Simulation summary

Hf(NH₃)Cl₂(a) → Hf(NH₂)Cl₂(a) + H(a) on HfN(100)-Hf/N was studied in harmonic transition-state theory on optB88-vdW//rev-vdW-DF2 (remark: the same calculation in rev-vdW-DF2 missed its lab check on barriers; the program warned about an electronic state; the barrier may be too low, as DFT didn't follow the whole path), where its base-10 logarithm of the forward reaction rate constant in s⁻¹ at 200 °C equals 6.9, its base-10 logarithm of the forward reaction rate constant in s⁻¹ at 300 °C equals 7.8, its base-10 logarithm of the forward reaction rate constant in s⁻¹ at 400 °C equals 8.4 and its common logarithm of the rate constant of the back reaction in s⁻¹ per site, at 300 °C and unit coverages equals -1.7.

Within r2SCAN, a Zn atom (bonded to 4 O; 3.25 Å from the defect) at an O vacancy (charge +2; the missing O was bonded to 3 In and 1 Zn; nearest metals In at 1.8 Å, Zn at 2.2 Å, In at 2.4 Å, In at 2.6 Å and Zn at 3.3 Å) in amorphous phase of InGaZnO₄ (270 K/ps quench) (remark: not checked against measurements; a learned potential made the glass; includes a lasting rearrangement of the glass; without the cell's charged background, about 0.2 eV higher per unit of positive charge; with the core hole its sign may differ) is found to have an initial-state Zn 1s core-level shift (CLS) from the mean Zn binding energy in the defect-free film of 0.14 eV and a ΔEB(Zn 1s, initial state) with respect to the same site in the defect-free cell of 0.41 eV.

The reaction [C5H7O2]* + RuO4 → [C5H7O2]O2RuO2* at a full inhibitor layer of acetylacetone (enol) (bound by Hacac + NH2* → C5H7O2* + NH3; 3.4 per nm²) on amorphous Si₃N₄ with surface densities of 4.3 NH₂ and 4.3 NH per nm² (1.16 nm² cell, gas at 10 Pa) was studied in transition-state theory on rev-vdW-DF2//r²SCAN+rVV10 (remark: not checked against measurements; its edge-sharing tetrahedra may be unusually reactive; one patch of a glass that a learned potential made; the slab has a lower form; with estimated vibrations), where its Arrhenius activation energy Ea with the adsorbed state as initial state, T = 250 °C equals 0.18 eV, its log10 of the first-order rate constant for reaction of the adsorbed species, in s⁻¹, at 250 °C equals 10.1, its log10 of the reverse rate constant in s⁻¹ at 250 °C equals 0.3 and its log10 of the one-way (forward) rate per site in s⁻¹ at 250 °C, with no reverse reaction equals 1.7.

the C₆H₆(a) + O(a) → cyclo[CCHCHCHCHCH](a) + OH(a) step on the Ru(10-15) slab was studied in harmonic transition-state theory on RPBE//rev-vdW-DF2, where its lg(kf/s⁻¹) at 200 °C, site-normalised, unit coverages equals -3.7, its lg(kf/s⁻¹) at 300 °C, site-normalised, unit coverages equals -0.9, its lg(kf/s⁻¹) at 400 °C, site-normalised, unit coverages equals 1.1 and its common logarithm of the rate constant of the back reaction in s⁻¹ per site, at 300 °C and unit coverages equals 2.0.

Within r²SCAN+rVV10//rev-vdW-DF2, the reaction cyclo[CH2CH2CH2CH2CHCH]* → cyclo[CH2CH2CH2CHCHCH]* + H* on Mo(111) (remark: not checked against measurements) is found to have a reaction energy with each species adsorbed separately of -0.30 eV.

The reaction Si2H6(g) + H* → SiH3* + SiH4(g) (exchange with a surface group; the molecule's Si atom gives one of its own H atoms to the leaving group, and takes the surface's) at a surface Si atom on H-covered Si(001)-2×1, strained by +1.5% in its plane (2.44 nm² cell) was studied in r²SCAN+rVV10 (remark: not checked against measurements), where its E_ads before reaction (negative = bound) equals -0.36 eV, its E(separated products) − E(separated reactants) equals -0.29 eV, its reaction energy to the adsorbed product state, referenced to the separated reactants, before desorption equals -0.44 eV and its desorption energy of the gaseous product equals 0.15 eV.

Within r²SCAN+rVV10, the reaction AlBr3* → Al vacancy + AlBr3(g) at a top Al atom (originally bonded to 2 O and 2 F) on amorphous Al₂O₃ with 7.2 F/nm² (1.11 nm² cell) (remark: not checked against measurements; a state may be metastable; one patch of a glass that a learned potential made; the surface is metastable, as it has a lower form) is found to have a desorption energy of the volatile etch product of 1.87 eV.

Within rev-vdW-DF2//r²SCAN+rVV10, the reaction OH* + CF3COOH → O2CCF3* + H2O on methylated a-SiO₂ (SiOCH model) with 2.8 Si-CH₃ and 1.4 OH per nm² (1.45 nm² cell) (remark: not checked against measurements; one patch of a glass that a learned potential made; the slab may have a lower form) is found to have a ΔE_rxn (separated reactants → adsorbed products) of -0.30 eV, an E(separated products) − E(separated reactants) of 0.03 eV and a desorption energy of the gaseous by-product of 0.33 eV.

A vacancy of C in 4H-SiC (P63mc) (4H polytype, charge -1, spin 1/2, on the quasi-cubic site of C, about Cs symmetry, nucleus: C with 4 Si at 1.86 to 1.89 Å, 1.88 Å from the atom with the most spin, mean of 2 alike) was studied in r²SCAN on HSE06 geometries (remark: in a test radical the isotropic part was over 25% off the all-electron value), where its ¹³C Fermi contact term a equals 6.76 MHz and its ¹³C anisotropic hyperfine parameter b (A∥ = a + 2b) equals 1.72 MHz.

the reaction AlH2* + CuCl* → AlH2Cl* + Cu* on Cu(111) was studied in optB88-vdW//rev-vdW-DF2 (remark: this method puts whole depositions too far uphill), where its reaction energy with each species adsorbed separately equals -0.39 eV.

Within r²SCAN with half a core hole, the O atom (of those within 4 Å) whose 1s level changes most at an O vacancy (charge 0) in amorphous In-Zn-O with In:Zn = 1:1 (remark: such values missed their lab check; a learned potential made the glass; some sites may ionize in a larger cell; some sites aren't minima in HSE06; some sites include a lasting rearrangement of the glass) is found to have a chemical shift of the O K-edge NEXAFS onset from the same atom's defect-free value, mean across 15 sites of -0.37 eV, a shift in the O K-edge onset energy relative to the same atom in the defect-free structure, lowest value among 15 sites of -1.02 eV, a defect-induced shift of the O K-edge XAS onset for the same atom (highest of 15 sites) of 0.30 eV, an O K-edge onset shift std. dev. (1σ, 15 sites) of 0.32 eV, a site-averaged O K-edge onset shift ΔE_onset for O bonded to 2 In and 2 Zn (5 sites, relative to the same atom in the defect-free cell) of -0.50 eV and a site-averaged O K-edge onset shift ΔE_onset for O bonded to 1 In and 3 Zn (5 sites, relative to the same atom in the defect-free cell) of -0.05 eV.

an isolated slab with 2 metal-atom layers built from bulk ferroelectric Pca21 HfO₂ in the (001) orientation (polar axis c, bare, faces named by its polarization as cut) was studied in r²SCAN on r²SCAN+rVV10 geometries (remark: not checked against measurements), where its bulk energy difference ΔE, parent phase minus monoclinic (P21/c) phase equals 61.7 meV per cation.

Within ωB97M-V//PBE0-D3(BJ), the gas-phase reaction Al(CH3CH(CH2)CH3)2(CH2CHCH2) → AlH(CH3CH(CH2)CH3)(CH2CHCH2) + CH3C(CH2)CH3 (remark: this method missed its lab check) is found to have a molar reaction enthalpy at 298 K of 103.1 kJ/mol.

An In atom (neighbours O at 2.08, 2.12, 2.12, 2.18 and 2.22 Å; nearest metal In at 3.21 Å; 4.5 Å from the defect) at an O vacancy (charge +1; the missing O was bonded to 3 In; nearest metals In at 2.1 Å, In at 2.1 Å, In at 2.5 Å, Zn at 2.9 Å and In at 3.3 Å) in amorphous In-Ga-Zn oxide (In:Ga:Zn = 4:2:3) was studied in HSE06 on r²SCAN geometries (remark: a learned potential made the glass; it may ionize in a larger cell; this form is never the stable one in HSE06), where its local s spin magnetization inside the PAW sphere equals 0.007 electrons, its p-electron spin moment of the atom within its PAW sphere equals 0.000 electrons and its d contribution to the atomic spin moment inside the PAW sphere equals 0.000 electrons.

An interstitial As atom (Asᵢ) in orthorhombic ZrO₂ (Pca2₁) was studied in r²SCAN with HSE06 band edges (remark: a lower state may be missing), where its ZPL energy for electron capture by the +2 charge state equals 2.87 eV, its Franck-Condon shift dFC for capture of an electron by a center of charge +2 equals 1.12 eV and its emission bandwidth at 300 K for electron capture by a center of charge +2 equals 0.67 eV.

a-In-Zn-O (In:Zn = 1:3) containing an O_i defect (at a site where it rests at charge 0 as a peroxide ion, with O bonded to Zn at 1.98 Å, In at 2.13 Å, and O bonded to Zn at 1.95 Å, Zn at 2.16 Å, Zn at 2.19 Å) was studied in HSE06 (remark: a learned potential made the glass; not checked against measurements, and a related check on crystals missed; the RPA puts such levels lower in energy; one site in one model), where its (0/2−) charge transition level below the CBM equals 0.76 eV.